First-principles data

Within PBE+D3(BJ), an atomically thin sheet of monoclinic NiPS$_3$ (No. 12) (2 layers) (remark: not the ground state) is found to have a cleavage energy E$_{cl}$ of 0.39 J/m^2.
A neutral vacant tellurium site in tetragonal Zn$_3$SeTe$_2$ (No. 119) (30-atom cell) was studied in GGA-PBEsol, where its average outward breathing displacement of the defect's nearest neighbours equals -0.185 Å and its greatest distance moved by any host atom equals 0.866 Å.
Within WC, a (110)-oriented surface of beta-CoAl (11.9 Å film) (remark: doubtful: it includes the strain energy of another functional's geometry) is found to have a surface formation energy of 2.33 J/m^2.
A sheet of 1T-HfSe2 (P-3m1) (2 layers) was studied in PBE+D3(BJ), where its cleavage energy E$_{cl}$ equals 0.46 J/m^2.
Within MACE-MPA-0 (machine-learned potential), monoclinic ordered Ta$_{0.5}$Nb$_{1.5}$O$_5$ (No. 6) is found to have a G$_H$ of 20.41 GPa, a VRH Young's modulus of 51.67 GPa and a ΔH$_{mix}$ relative to Ta$_2$O$_5$ (Pbam) and Nb$_2$O$_5$ (Pbam) of 0.290 meV atom⁻¹.
Within r²SCAN, orthorhombic ordered W$_{0.5}$Mo$_{0.5}$Te$_2$ (No. 59) (remark: doubtful) is found to have a hole effective mass m$_h$* harmonically averaged over directions of 0.589 m₀.
Within r2SCAN+D3(BJ), N substituting for S (next to 1 Mo and 2 Ta) in TaMo2ReS8 (Pmm2) (1 in 16) is found to have a mean density of states in a window of roughly ±0.4 eV centred on E$_F$ of 0.356 states/eV per atom.
The (0001) surface of Ti3Se4 (P63/m) (3.6 Å film) was studied in GGA-PBE, where its workfunction equals 4.65 eV.
Within rev-vdW-DF2, monoclinic CdMgZn$_2$Te$_4$ (No. 6) is found to have a hole effective mass m$_h$* harmonically averaged over directions of 0.265 m₀.
A (100)-oriented surface of tetragonal Ag$_2$HgSiTe$_4$ (No. 121) (6.2 Å film) was studied in LDA, where its mean nearest-neighbor separation equals 2.550 Å, its separation of the film's two opposite outermost atomic planes equals 6.346 Å and its separation of the closest pair of atoms equals 2.431 Å.
Oxygen on the nitrogen site in hexagonal HfWN$_2$ (No. 187) (1 in 18) was studied in r²SCAN, where its lattice parameter a equals 2.933 Å, its lattice constant c equals 5.889 Å, its ⟨d⟩ from the doped site to its 6 NNs equals 2.270 Å and its atomic volume change ΔΩ/Ω$_0$ equals 0.109 %.
monoclinic Y$_6$Sc$_6$In$_3$Si$_2$N$_{13}$ (No. 8) (close pair) was studied in r²SCAN (remark: doubtful: it includes the strain energy of another functional's geometry), where its E$_{int}$ of the pair (< 0 for attraction) equals -3.980 eV.
A (100)-oriented surface of tetragonal SrHBr (No. 129) (8.4 Å film) was studied in PBE+D3 (remark: doubtful: it includes the strain energy of another functional's geometry), where its surface formation energy equals 0.59 J/m^2.
Within GGA-PBEsol, a (110)-oriented surface of orthorhombic PtNiZn$_2$ (No. 47) (6.4 Å film) is found to have a surface formation energy of 1.63 J/m^2.
Within WC, a (100)-oriented surface of tetragonal BaFe$_2$PAs (No. 107) (5.8 Å film) (remark: doubtful) is found to have a workfunction of 3.19 eV.
Within GGA-PBEsol, a neutral Sb-on-Al antisite (next to 3 As and 1 Sb) in Al5PAs2Sb2 (Cm) (30-atom cell, from the pure elements) (remark: doubtful: it includes the strain energy of another functional's geometry) is found to have an energy of formation of 2.01 eV.
Sn2SiGe3 (P3m1) was studied in PBE+D3, where its theoretical band gap equals 0.00 eV.
Within LDA, a (0001)-oriented surface of 4H hexagonal Ag (16.9 Å film) is found to have a mean density of states in a window of roughly ±0.2 eV centred on E$_F$ of 0.296 states/eV per atom.
Within PET-OMat-S (machine-learned potential), a (0001)-oriented surface of tistarite (Ti$_2$O$_3$) (9.3 Å film) is found to have a surface formation energy of 1.23 J/m^2.
Within LDA, chlorine on the selenium site (6-fold site) in trigonal Bi$_2$Se (No. 164) (1 in 12) is found to have an energy of substitution of -1.39 eV.
Within LDA (VWN), Ge2SeTe (P21/m) is found to have a theoretical band gap of 0.20 eV.
rutile CoF$_2$ was studied in GGA-PBEsol, where its lattice parameter a equals 4.621 Å, its lattice constant c equals 3.197 Å, its crystallographic density D$_x$ equals 4.715 g/cc, its mean nearest-neighbor separation equals 1.985 Å and its separation of the closest pair of atoms equals 1.985 Å. In the lab, it shows a = 4.669, c = 3.196 Å (rutile) and a density of 4.46 g/cm³ (298 K).
Within LDA, gallium on the zinc site in cubic VZn$_3$ (No. 221) (1 in 24) is found to have an energy of substitution of -0.59 eV.
Within r²SCAN, a (0001) slab of Si$_3$N$_4$ (about 7 Å thick, with Sb for the outermost N) is found to have a theoretical band gap of 1.76 eV.